Within PBEsol, Sc substituting for La in KLaHf2O6 (I-42m) (1 in 4) is found to have a calculated max. energy gap near EF of 3.772 eV and a calculated energy gap between occupied and unoccupied states of 3.772 eV.